DFT results

Compound; Symmetry; Case; Theory; V_avg (vs. K, lower cutoff 1.5 V) [V]; Specific capacity for potassium down to 1.5 V [mAh/g]; ΔV/V (K half-cell, discharged to 1.5 V) [%]
tetragonal KAgF2; I41/amd, No. 141; metal: K, role: cathode; r2SCAN; 3.53; 145; 38